Compound  Space group  Case  Functional  Remark  Result
diiridium phosphide (111)  Fm-3m, cubic  thickness t = 16.1 Å  DFT (PBE)  -  mean distance to the nearest neighbour 2.402 Å; distance between the film's outermost nuclei 14.32 Å; shortest distance between two atoms 2.387 Å
Ti2AlC MAX phase (10-10)  P63/mmc, hexagonal  thickness t = 5.3 Å  DFT (PBE)  -  mean distance to the nearest neighbour 2.233 Å; distance between the film's outermost nuclei 5.644 Å; shortest distance between two atoms 2.038 Å
Co2B  I4/mcm  (101) surface, 6.4 Å film  DFT (PBEsol)  -  mean distance to the nearest neighbour 2.032 Å; distance between the film's outermost nuclei 5.150 Å; shortest distance between two atoms 1.988 Å
AgCuAl  Imm2  (010) surface, 6.3 Å film  DFT (PBEsol)  -  mean distance to the nearest neighbour 2.549 Å; distance between the film's outermost nuclei 4.737 Å; shortest distance between two atoms 2.452 Å
MoNi3  Pmmn  (100) surface, 6.3 Å film  DFT (PBEsol)  -  mean distance to the nearest neighbour 2.458 Å; distance between the film's outermost nuclei 4.118 Å; shortest distance between two atoms 2.442 Å
CdAs  -  (010) film, about 8 Å thick, with P for the outermost As  DFT (PBEsol)  -  mean distance to the nearest neighbour 2.453 Å; height between the outermost atoms 5.238 Å; distance from a replaced site to the nearest atom of the rest of the film 2.358 Å
Re3Ni  -  (0001)-oriented film, thickness of about 9 Å, with substitution of the outermost Ni by Co  DFT (PBE)  -  mean distance to the nearest neighbour 2.589 Å; height between the outermost atoms 6.423 Å; distance from a replaced site to the nearest atom of the rest of the film 2.576 Å
B1 muriate of potash (110)  -  thickness t = 15.8 Å  DFT (PBE)  -  mean distance to the nearest neighbour 3.126 Å; distance between the film's outermost nuclei 13.46 Å; shortest distance between two atoms 3.074 Å
PdNi (001)  C2/m, monoclinic  thickness t = 17.3 Å  DFT (PBEsol)  -  mean distance to the nearest neighbour 2.502 Å; distance between the film's outermost nuclei 15.80 Å; shortest distance between two atoms 2.450 Å
CoPdAs (010)  Pnma, orthorhombic  thickness t = 7.4 Å  DFT (PBE)  -  mean distance to the nearest neighbour 2.381 Å; distance between the film's outermost nuclei 5.750 Å; shortest distance between two atoms 2.286 Å
Nb2Cr2CN  P21/m  (010) surface, 4.6 Å film  DFT (PBEsol)  doubtful  mean distance to the nearest neighbour 2.000 Å; distance between the film's outermost nuclei 3.215 Å; shortest distance between two atoms 1.921 Å
CoNiGeSi3  -  (11-20) film, about 8 Å thick, with Pt for the outermost Co  DFT (PBE)  -  mean distance to the nearest neighbour 2.359 Å; height between the outermost atoms 6.391 Å; distance from a replaced site to the nearest atom of the rest of the film 2.462 Å
TiIrO4 (010)  Cmmm, orthorhombic  thickness t = 6.5 Å  DFT (PBEsol)  -  mean distance to the nearest neighbour 1.905 Å; distance between the film's outermost nuclei 5.881 Å; shortest distance between two atoms 1.813 Å
Ga3Al2NP4 (11-20)  R3m, rhombohedral  thickness t = 5.6 Å  DFT (PBEsol)  -  mean distance to the nearest neighbour 2.192 Å; distance between the film's outermost nuclei 4.335 Å; shortest distance between two atoms 1.811 Å
MnNi2 (110)  I4/mmm, tetragonal  thickness t = 7.5 Å  DFT (PBE)  -  mean distance to the nearest neighbour 2.436 Å; distance between the film's outermost nuclei 5.994 Å; shortest distance between two atoms 2.407 Å
rutile iridium dioxide (100)  -  thickness t = 11.2 Å  DFT (PBEsol)  -  mean distance to the nearest neighbour 1.956 Å; distance between the film's outermost nuclei 10.91 Å; shortest distance between two atoms 1.944 Å
CuZnS4  P21/c  (001) surface, 11.9 Å film  DFT (PBE)  -  mean distance to the nearest neighbour 2.185 Å; distance between the film's outermost nuclei 10.26 Å; shortest distance between two atoms 2.049 Å
Nb5Te4  I4/m  (001) surface, 3.6 Å film  DFT (PBEsol)  -  mean distance to the nearest neighbour 2.699 Å; distance between the film's outermost nuclei 2.976 Å; shortest distance between two atoms 2.658 Å
NiPt (11-20)  R-3m, rhombohedral  thickness t = 5.4 Å  DFT (PBEsol)  -  mean distance to the nearest neighbour 2.493 Å; distance between the film's outermost nuclei 3.951 Å; shortest distance between two atoms 2.461 Å
CrSiS3  -  nanosheet  DFT (PBE)  not the ground state  mean distance to the nearest neighbour 2.223 Å; height between the outermost atoms 3.078 Å; lattice constant a 5.942 Å; mean distance from S to its 3 nearest neighbours 2.359 Å
LiSbF2Br2  Pmn21  (100) surface, 5.9 Å film  DFT (PBEsol)  -  mean distance to the nearest neighbour 2.171 Å; distance between the film's outermost nuclei 5.981 Å; shortest distance between two atoms 1.864 Å
L12 MnPt3 (111)  Pm-3m, cubic  thickness t = 4.4 Å  DFT-LDA  -  mean distance to the nearest neighbour 2.666 Å; distance between the film's outermost nuclei 2.202 Å; shortest distance between two atoms 2.662 Å
HfWN2  P-6m2  (11-20) surface, 8.8 Å film  DFT (PBEsol)  -  mean distance to the nearest neighbour 2.112 Å; distance between the film's outermost nuclei 7.482 Å; shortest distance between two atoms 2.002 Å
TiNiGe2 (010)  Pmn21, orthorhombic  thickness t = 11.5 Å  DFT (r2SCAN)  -  mean distance to the nearest neighbour 2.458 Å; distance between the film's outermost nuclei 10.48 Å; shortest distance between two atoms 2.387 Å